r2SCAN+rVV10 gives a shorted FeCAP made of (001)-oriented Pca21 Hf0.5Zr0.5O2 and Mo(110) electrodes (8 cation planes thick, ordered alloy, bcc Mo strained to fit the film, abrupt single-domain model, polarization counted from cubic fluorite, with 1/2 F added for each outermost cation at its top interface, polarized toward the top interface, at the interface that the polarization points away from) (remark: not checked against measurements) an area-normalised count of contacts from film oxygen to electrode molybdenum of 18.9 per nm², a shortest O(film)–Mo(electrode) distance of 2.06 Å, a mean interfacial bond length between film O and electrode Mo of 2.18 Å, an area-normalised count of contacts from film hafnium to electrode molybdenum of 12.6 per nm², a shortest Hf(film)–Mo(electrode) distance of 2.94 Å and a mean interfacial bond length between film Hf and electrode Mo of 3.41 Å.